DFT results

When TaS$_{2}$/PtSe$_{2}$ monolayer is calculated with r2SCAN+rVV10 with HSE06 band edges (remark: this method failed a lab check: a barrier's change between two contacts, against spectra), the barrier height Φ$_{Bn}$ is 1.59 eV and the barrier height Φ$_{Bp}$ is 0.152 eV.